{"formula": "MgCdTeS", "sg": "Pm, No. 6", "xc": "hybrid DFT (HSE06)", "calculated band gap [eV]": 1.92}